Compound  Space group  Case  Theory  Remark  Result
Zr5NbC5  C2/m  dilute F solute  DFT-PBEsol  -  heat of solution of F on C's site -4.19 eV; heat of solution of F on C's site at saturation 0.38 eV; change of volume by one atom of F on C's site 3.7 Å³
terbium rhodium arsenide (TbRhAs)  No. 62  -  DFT (r2SCAN)  -  energy of formation -1.25 eV/atom
fresnoite (Ba₂TiSi₂O₈)  -  -  derived from HSE06, and from the study of self-trapping (r2SCAN, with the carrier's self-interaction removed), with any spin-orbit correction  -  calculated band gap, with any spin-orbit shift, less the depth of the self-trapped electron's level 3.46 eV
ordered MgTe₀.₅Se₀.₅  No. 160  -  DFT (r2SCAN)  -  binding energy of a hydrogen-like donor 65.8 meV; orbital radius of a hydrogen-like donor 15.4 Å; static permittivity that screens a point charge 7.1
barium lanthanum copper sulfide (BaLaCuS₃)  No. 62  (100) face  r2SCAN+rVV10  about 0.5 eV more on a face of like energy  semilocal electron affinity 3.14 eV; semilocal ionisation energy 4.36 eV
MgCdSe2  P-4m2  -  DFT (r2SCAN)  -  density 4.44 g/cm³; energy above competing phases 5 meV/atom; cohesive energy 3.07 eV/atom
LaPtAl  Pnma  -  DFT (r2SCAN)  -  energy of formation -1.13 eV/atom
zirconium tin molybdenum oxide (Zr₃SnMo₈O₃₂)  No. 5  -  r2SCANh  -  energy of formation -2.36 eV/atom